Calculated properties

GGA-PBEsol gives fluorine at the arsenic position in zinc blende gallium arsenide (relaxed off-site F configuration, +2 charge state) a distance from F to Ga (the 2 nearest Ga among the neighbors of F and of its starting site) of 2.05 Å, a stretching force constant between F and Ga (the 2 nearest Ga among the neighbors of F and of its starting site) of 2.0 eV/Å², a distance from F to Ga (the 3rd to 4th nearest Ga among the neighbors of F and of its starting site) of 3.47 Å and a stretching force constant between F and Ga (the 3rd to 4th nearest Ga among the neighbors of F and of its starting site) of -0.3 eV/Å².

HSE gives fluorine at an interstitial site in wurtzite gallium nitride (q = -1) a distance from F to Ga (the 4th to 6th nearest Ga) of 2.56 Å and a stretching force constant between F and Ga (the 4th to 6th nearest Ga) of -0.3 eV/Å².